Computed values

| compound | space group | system | functional | remark | result |
|---|---|---|---|---|---|
| WV2HfO10 | P4 | under 10 GPa pressure | PBE0 | - | reflectance at 589 nm 15.14 %; refractive index at 589 nm 2.274; extinction coefficient at 589 nm 0.000; refractive index at 193 nm 2.702; extinction coefficient at 193 nm 1.749 |
| AlRu6Ti | Pmm2 | - | PBEsol | - | reflectance at 589 nm 67.48 %; refractive index at 589 nm 4.217; extinction coefficient at 589 nm 4.965; refractive index at 193 nm 0.814; extinction coefficient at 193 nm 2.498 |
| ZrHf2N2 | R3m | - | PBEsol | - | reflectance at 589 nm 55.12 %; refractive index at 589 nm 2.665; extinction coefficient at 589 nm 3.213; refractive index at 193 nm 2.258; extinction coefficient at 193 nm 1.887 |
| Ti7Ru | I4/mmm | - | PBEsol | - | reflectance at 589 nm 58.36 %; refractive index at 589 nm 3.256; extinction coefficient at 589 nm 3.628; refractive index at 193 nm 1.067; extinction coefficient at 193 nm 1.995 |
| InScSe2O8 | P-3m1 | - | HSE06+BSE | - | reflectance at 589 nm 11.81 %; refractive index at 589 nm 2.047 |
| Al2PtNi | P4/mmm | - | PBEsol | - | reflectance at 589 nm 57.15 %; refractive index at 589 nm 2.179; extinction coefficient at 589 nm 3.199; refractive index at 193 nm 1.901; extinction coefficient at 193 nm 1.952 |
| Pt5ZnAl2 | Cmmm | - | r²SCAN | - | reflectance at 589 nm 56.49 %; refractive index at 589 nm 3.757; extinction coefficient at 589 nm 3.451; refractive index at 193 nm 1.961; extinction coefficient at 193 nm 1.688 |
| CaV7O12 | Im-3 | - | PBEsol | - | reflectance at 589 nm 14.41 %; refractive index at 589 nm 2.186; extinction coefficient at 589 nm 0.255; refractive index at 193 nm 2.094; extinction coefficient at 193 nm 1.140 |
| WC-type ruthenium monoboride | - | under 1.5 GPa pressure | PBEsol | - | reflectance at 589 nm 44.56 %; refractive index at 589 nm 3.597; extinction coefficient at 589 nm 2.196; refractive index at 193 nm 2.350; extinction coefficient at 193 nm 2.057 |
| Sr3GeO | Pnma | at 4 GPa | r²SCAN | doubtful: the k-mesh, or the interpolation on it, may be too coarse | reflectance at 589 nm 35.65 %; refractive index at 589 nm 3.617; extinction coefficient at 589 nm 1.081 |
| W3CrC2N2 | P-6m2 | - | r²SCAN | - | reflectance at 589 nm 59.72 %; refractive index at 589 nm 3.394; refractive index at 193 nm 2.174 |
| CrB-type NbB | Cmcm | +3% biaxial strain in the (010) plane | r²SCAN | - | reflectance at 589 nm 52.46 %; refractive index at 589 nm 3.164; extinction coefficient at 589 nm 3.047; refractive index at 193 nm 2.015; extinction coefficient at 193 nm 2.214 |